Calculations on a Zn atom (bonded to 4 O; 3.28 Å from the defect) at interstitial H (charge -1; as a hydroxyl; nearest metals Zn at 2.6 Å, In at 2.7 Å, In at 2.7 Å, In at 2.8 Å and Zn at 3.0 Å) in amorphous multicomponent oxide with In, Ga and Zn cations in a mole ratio of 2:1:2 with LAK on r2SCAN geometries (remark: such values missed their lab check; a learned potential made the glass; metals trap two of the electrons, and in HSE06 such forms are almost never as stable as charge +1; includes a lasting rearrangement of the glass) yield a C_Q (e²qQ/h) of ⁶⁷Zn of 32.1 MHz.

Calculations on Si at the Ru(0001)/TiN(111) coincidence interface with N-terminated TiN (1 solute per 1.01 nm², 16:13 surface unit cell match, twist angle 13.9°, TiN strain 0.3% and 0.3%) with DFT (PBEsol) (remark: the same calculation in r2SCAN missed its lab check; an idealized interface, with no sites tried inside the TiN) yield a Rice-Wang strengthening energy per solute atom (positive = strengthening, negative = embrittling), solute remaining on the Ru surface of -0.54 eV.

With DFT (PBEsol), we obtain for iron replacing gallium in α-Ga₂O₃ (uncharged, 5 unpaired e⁻) a minimum principal value of the onsite force-constant tensor Φ_ii of the iron atom of 12.6 eV/Å², an on-site force constant of Fe along the intermediate principal axis of 16.7 eV/Å² and a maximum principal value of the onsite force-constant tensor Φ_ii of the iron atom of 16.7 eV/Å².

Calculations on interstitial H near the interface of SiO2 on Si(111) (2.0 Å into the amorphous SiO2 from interface 2, bonded to 1 O at charge +1, bonded to 1 H at charge -1) with HISS (remark: one site in one model; the defect moves or rebonds away from this site; the same calculation in HSE06 missed its lab check) yield a (+1/0) charge transition level above the Si VBM of 1.04 eV and a (0/-1) charge transition level above the Si VBM of 1.34 eV.

With B2GP-PLYP-D3(BJ)//ωB97X-D3(BJ), we obtain for the gas-phase ion-pair formation e⁻ + Fe(CO)3(PH3) → Fe(CO)3⁻ + PH3⁺ + e⁻ (remark: not checked against measurements; a ground state's spin is unsure; spin-contaminated) a thermochemical reaction threshold ΔE(0 K) of 9.29 eV.

With ωB97M-V//ωB97X-D3(BJ), we obtain for gaseous PdCp(NH2) (name: amido(cyclopentadienyl)palladium) (remark: not checked against measurements) an ionisation energy (vertical) of 7.58 eV, an adiabatic IE of 7.14 eV, a vertical electron affinity EA_v of 0.97 eV and an adiabatic EA with rearrangement of the anion of 1.65 eV.

With DD-r2SCAN, we obtain for iridium replacing silicon in 3C-SiC (space group F4̄3m) (lowest formation energy configuration for each q) (remark: not checked against measurements) a one third of the trace of the isotropic elastic dipole tensor, Tr(P)/3, in the +1 charge state with the Fermi energy at the valence-band edge (positive if the defect expands the lattice) of 7.9 eV.

With rev-vdW-DF2, we obtain for the elementary step SiHOC(CH₃)(CHC(CH₃)(O))* → SiOC(CH₃)(CHC(CH₃)(O))* + H* over the Ni(111) slab (remark: not checked against measurements) a ΔE of reaction with adsorbates at infinite separation of -0.14 eV.